Calculated properties

Crystal & Symmetry & System & Theory & Remark & Result \\
\hline
orthorhombic barium indium oxide & Pmm2 & neutral vacancy on the barium sublattice, 36 atoms per supercell & r2SCAN+D4 & doubtful: the moment doesn't fit the electron count, so bands are partly filled on this k-mesh & total magnetic moment per cell 1.556 μB; largest atomic spin magnetic moment 0.276 μB \\
monoclinic ordered Cd$_{0.5}$Hg$_{0.5}$Te & P2$_{1}$/c & - & HSE12 & - & computed E$_{gap}$ 1.45 eV \\